Calculated properties

Task: estimate the r²SCAN result for NaLi2P (R3m).
Answer: atomic volume 19 Å^3/atom

Q: What does MACE-MPA-0 (machine-learned potential) give for magnesium aluminum gallium sulfide (Mg$_3$AlGaS$_6$) (R3m, rhombohedral)?
A: The atomic volume is 22 Å^3/atom.

Q: What does PET-OMAD-S+D3(BJ) (machine-learned potential) give for ScGa2N3 (Cmc21)?
A: The atomic volume is 12 Å^3/atom.

Q: What does MS0 give for ordered Sc$_{0.5}$Al$_{0.5}$N (P$\bar{4}$m2, tetragonal)?
A: The atomic volume is 12 Å^3/atom.

Q: What does PBEsol give for SrZnGa2Sn (Imm2)?
A: The formation energy is -0.4 eV/atom.

Q: What does r²SCAN give for Ga$_3$NSbAs (Cc, monoclinic)?
A: The atomic volume is 20 Å^3/atom.

Q: What does rSCAN give for LaY$_3$Ag$_2$ intermetallic (P4/mmm, tetragonal)?
A: The N(E) within ~0.2 eV of E$_F$ is 1.052 states/eV per atom.

Task: estimate the LDA result for cesium beryllium phosphide (CsBe$_4$P$_3$) (P4/mmm, tetragonal) (at 4 GPa).
Answer: atomic volume 15 Å^3/atom